## triclinic C₉H₅N (P-1)
non-SCC DFTB+LJ (tight binding) results
calculated direct gap Eg,dir: 3.941 eV

## monoclinic dicadmium stannate (C2/m)
r2SCANh results
calculated direct gap Eg,dir: 1.795 eV